Simulation summary

dried a-SiO2 with strained, exposed Si atoms and 1.4 free OH groups per nm², reacted Hf(OMe)4 (split into C3H9HfO3 (on O and Si) and CH3O (on Si)), coverage 0.69 per nm²
functional: r2SCAN on r2SCAN+rVV10 geometries
remark: one small patch, and a learned potential made the glass; the surface is metastable, as it has a lower form; other products may be lower
E_vac(with adsorbate) − E_vac(without adsorbate): -0.24 eV

fluorinated monoclinic HfO2(-111) surface (18.3 F/nm²), intact adsorbed SiMe2(NMe2)2, coverage 0.76 per nm²
functional: r2SCAN on r2SCAN+rVV10 geometries
remark: the surface is metastable, as it has a lower form; a bond of the surface opens
E_vac(with adsorbate) − E_vac(without adsorbate): -2.75 eV

hydroxylated alpha-phase Al2O3 (0001) with 15.3 × 10¹⁴ bridging OH groups per cm², adsorbed product of the step O-H* + SiH2(NEt2)2 → O-SiH2(NEt2)* + HNEt2, coverage 0.73 per nm²
functional: r2SCAN on r2SCAN+rVV10 geometries
remark: the product may have lower forms
E_vac(with adsorbate) − E_vac(without adsorbate): 0.08 eV